{"compound": "a-Na2Si2O5", "system": "one H2O molecule, at one cell's bottleneck, in a ring of 4 Na, 2 Si and 6 O atoms, centred 0.4 Å from the nearest atom of the undisturbed glass, closest contact H to O 1.60 Å", "method": "r2SCAN+rVV10", "remark": "a learned potential made the glass; bonds of the glass change; for the intact gas, which may also react with the glass; a lower path may be missing", "diffusion jump length λ [Å]": 3.9, "maximum displacement of any glass atom between the initial and final states of the hop [Å]": 2.1, "hopping barrier for that one jump from its shallower minimum, using coarser settings [eV]": 0.55, "migration energy Em for that individual jump from its deeper side, computed with coarser settings [eV]": 1.27}
{"compound": "rock-salt ZnO co-doped with 25 at.% Li and 25 at.% In (cation basis)", "system": "0 GPa, Zn24Li12In12O48 quasirandom supercell, single configuration", "method": "HSE06 on r2SCAN+rVV10 geometries", "remark": "this method missed its lab check", "calculated bandgap (counting any defect levels) [eV]": 2.97}
{"compound": "amorphous Ga2O3", "system": "O atom (neighbours Ga at 1.88 Å (which has 5 O), Ga at 1.91 Å (6 O), Ga at 1.93 Å (4 O), Ga at 2.32 Å (5 O); 2.46 Å from the defect) at interstitial H (charge -1; as H on metal; nearest metals Ga at 1.6 Å, Ga at 2.8 Å, Ga at 2.9 Å, Ga at 3.0 Å and Ga at 3.2 Å)", "method": "r2SCAN", "remark": "such values missed their lab check; a learned potential made the glass; usually not the lowest form at this charge", "¹⁷O C_Q [MHz]": 2.13, "asymmetry ηQ of the quadrupole coupling tensor": 0.80}
{"compound": "H adatom on N(CH3)2-precovered, Si-terminated TaSi2(10-12) (3.9 N(CH3)2 per nm²)", "system": "supercell area of 1.53 nm²", "method": "rev-vdW-DF2", "remark": "the surface itself rearranges", "shortest H–Ta bond length between adsorbate and surface [Å]": 1.94}
{"compound": "gaseous AsH2(hmds)", "system": "name: (bis(trimethylsilyl)amino)arsine", "method": "ωB97M-V without VV10//ωB97X-D3(BJ)", "remark": "not checked against measurements", "mean static electronic polarisability [Å^3]": 23.8}
{"compound": "Al(Me-amd)(C2H5)2 surface species on Al/Ru-terminated RuAl(110)", "system": "Me-amd: N,N'-dimethylacetamidinate", "method": "rev-vdW-DF2", "Al–H bond distance in the adsorbate [Å]": 2.02, "maximum C-C bond length within the adsorbate [Å]": 1.53, "longest intra-adsorbate C-N bond length [Å]": 1.48, "Al–N bond distance in the adsorbate [Å]": 2.05}
{"compound": "elementary step *CH3CCH2 → *CH3CCH + *H on the Si/Ti-terminated (131) facet of TiSi2 (C54 structure, a < b < c)", "method": "harmonic transition-state theory on rev-vdW-DF2", "remark": "this method missed its lab check on barriers", "log10(kf/s⁻¹) at 200 °C": 9.5, "log10(kf/s⁻¹) at 300 °C": 10.2, "log10(kf/s⁻¹) at 400 °C": 10.7, "log10 of the reverse reaction rate per site in s⁻¹ at unit coverages and 300 °C": 8.6}
{"compound": "MoO2Cl2 adsorbed on GaN(10-10), with one F on each top Ga and one H on each top N", "system": "adsorbed without dissociation, 1.01/nm²", "method": "r2SCAN+rVV10", "remark": "not checked against measurements; at best metastable, as a reacted form is lower in r2SCAN+rVV10", "E_ads (negative for stable adsorption) [eV]": -1.10}